Computed values

Zn2Ag (space group P63/mmc)
functional: HSE03
volume per atom: 15.7 Å^3/atom

ordered Mg0.4Cd0.6Te (space group I-4m2), (100) slab, thickness t = 6.9 Å
functional: DFT-PBEsol
ionization potential: 5.36 eV

CoFeSn2Zr2 (space group P4212)
functional: PBEsol+DMFT
largest local d moment surviving at long times in the paramagnet: 0.878 μ_B
largest instantaneous d-shell moment m_inst: 1.922 μ_B
mass enhancement factor: 1.761

MnCo2Sn (space group Fm-3m), Ni substituting for Co, 1 in 16
functional: DFT (LDA)
near-Fermi-level density of states (DOS, window half-width ≈ 0.4 eV): 0.563 states/eV per atom
total spin magnetic moment of the cell: 40.41 μ_B
maximum spin magnetic moment on a single atom: 3.084 μ_B

ordered W0.25Mo0.75Se2 (space group Imm2), neutral antisite W on the Mo sublattice (site 2 of 2), 24-atom cell, chemical potentials of the pure elements
functional: BEEF-vdW
remark: doubtful: it includes the strain energy of another functional's geometry
formation enthalpy: 0.40 eV

O3-lithium titanium disulfide
functional: DFT-PBEsol
near-Fermi-level density of states (DOS, window half-width ≈ 0.4 eV): 0.499 states/eV per atom

Pt3SnS3Se5 (space group Pm), neutral antisite Sn on the Pt sublattice (next to 3 S and 3 Se), 24-atom supercell
functional: B1WC
calculated largest E_g near the Fermi energy: 0.888 eV
calculated highest occupied to lowest unoccupied eigenvalue gap: 0.888 eV

Co5RuTa2 (space group Cmmm)
functional: DFT-PBEsol
near-Fermi-level density of states (DOS, window half-width ≈ 0.4 eV): 1.097 states/eV per atom